[HSE06 ΔSCF on r2SCAN geometries] amorphous In-Ga-O with In:Ga = 1:5, O atom (of a hydroxyl; neighbours Ga at 2.02 Å (which has 5 O), Ga at 2.03 Å (5 O); H at 0.973 Å; 0.97 Å from the defect) at interstitial H (charge -1; as a hydroxyl; nearest metals Ga at 2.3 Å, Ga at 2.5 Å, Ga at 2.6 Å, Ga at 2.7 Å and Ga at 2.9 Å) (remark: a learned potential made the glass; metals trap two of the electrons, and in HSE06 such forms are almost never as stable as charge +1; includes a lasting rearrangement of the glass; without the cell's charged background, about 0.2 eV higher per unit of positive charge): O 1s binding energy relative to the average for oxygen in the defect-free film = 0.56 eV